First-principles data

tetragonal TaTiW2 (P4_2/mmc, tetragonal) / PET-OMat-S (machine-learned potential) / mean atomic volume 17 A^3/atom
orthorhombic CuGe (Immm, orthorhombic) / r2SCAN meta-GGA / density of states within about 0.2 eV of the Fermi energy 0.317 states/eV per atom / average Fermi velocity 8.124 10⁵ m/s